silicon at the Σ17 (410)[001] symmetric tilt boundary in face-centered cubic copper, substitutional at a Cu site 2.7 Å from the GB plane, one solute per 0.79 nm² by DFT (r2SCAN) (remark: this method missed its lab check) → segregation energy from a substitutional site in bulk Cu (negative if bound) -0.04 eV